Computed values

We ran PBE+D3(BJ) on the (11-20) surface of magnesium metasilicate ilmenite (9.4 Å film) (remark: doubtful: it includes the strain energy of another functional's geometry) and found that its surface formation energy is 1.8 J m⁻². When the (110) surface of chalcopyrite silver gallium sulfide (8.2 Å film) is calculated with PBE, the surface formation energy is 0.3 J m⁻². When the (0001) surface of hcp Ni (P63/mmc) (22.1 Å film) is calculated with PBEsol, the surface formation energy is 2.2 J m⁻². Experimentally, Ni (Fm-3m) has a mean surface energy of 2.3 J/m². We ran SevenNet-l3i5 (machine-learned potential) on the (110) surface of rock-salt barium selenide (9.4 Å film) and found that its surface formation energy is 0.5 J m⁻². We ran PBEsol on the (010) surface of alpha-tin monosulfide (No. 62) (4.0 Å film) (remark: doubtful: it includes the strain energy of another functional's geometry) and found that its surface formation energy is 0.4 J m⁻². We ran rigid-ion Morse (force field) on the (100) surface of Mg3Zn2O5 (C2/m) (4.4 Å film) and found that its surface formation energy is 2.9 J m⁻². We ran PET-MAD-S 1.6 (machine-learned potential) on the (11-20) surface of Al1 As1 In2 Sb2 (No. 156) (4.4 Å film) and found that its surface formation energy is 0.4 J m⁻². We ran PBEsol on the (001) surface of Na3AsS4 (sodium thioarsenate) (No. 114) (18.0 Å film) (remark: doubtful: it includes the strain energy of another functional's geometry) and found that its surface formation energy is 0.3 J m⁻². When the (001) surface of TaW2 (Fmmm) (20.2 Å film) is calculated with EAM (force field), the surface formation energy is 2.5 J m⁻². When the (110) surface of SiO2 (silica) (No. 20) (4.3 Å film) is calculated with PBE+D3(BJ) (remark: doubtful: it includes the strain energy of another functional's geometry), the surface formation energy is 0.6 J m⁻². Experimentally, SiO2 (amorphous) has a mean surface energy of 0.26 J/m² (296 K, total surface energy (enthalpy), heat of solution). We ran PBE on the (11-20) surface of TaS (tantalum monosulfide) (No. 187) (8.2 Å film) and found that its surface formation energy is 1.1 J m⁻². When the (110) surface of InP (indium phosphide) (12.6 Å film) is calculated with PBE, the surface formation energy is 0.6 J m⁻². Experiment gives the (110) surface of InP (F-43m) a surface energy of 0.86 J/m² (single crystal, (110) face, indentation bend fracture). When the (001) surface of CsI (cesium iodide) (No. 225) (3.8 Å film) is calculated with r2SCAN (remark: doubtful: it includes the strain energy of another functional's geometry), the surface formation energy is 0.1 J m⁻². When the (110) surface of CsCl-type TiRu (10.8 Å film) is calculated with r2SCAN, the surface formation energy is 2.8 J m⁻². We ran PET-OMAD-S (machine-learned potential) on the (010) surface of ordered NbAs0.5P0.5 (No. 7) (4.8 Å film) and found that its surface formation energy is 1.9 J m⁻². We ran PET-OMAD-S (machine-learned potential) on the (110) surface of ordered Sc0.75In0.25N (No. 123) (4.6 Å film) and found that its surface formation energy is 1.1 J m⁻².